crystal  system  functional  remark  Gibbs energy of the third intermediate relative to the separated reactants (with the bond whole and a new group other than water on the metal, 25 °C) [kJ/mol]  Gibbs energy of the fourth transition state relative to the separated reactants (In-O breaks, 25 °C) [kJ/mol]  Gibbs energy of the product complex relative to the separated reactants (25 °C) [kJ/mol]
aqueous cleavage of the In-O bond of In(OH)2(H2O)-OZn(OH)(H2O)2 (a cluster model of an oxide of In, Ga, Zn or Sn, such as IGZO or ITO) by H2O2 (keeping its O-O bond)  with 3 extra explicit water molecules and 1 M etchant, route where the new group first attaches to the metal  LC-ωPBE-D3(BJ)/SMD//B3LYP-D4  this method missed its lab check; includes the metal's uptake of water; the metal may hold too few waters; forms with a further bridge, which can be much lower, were left out  25.3  37.3  22.7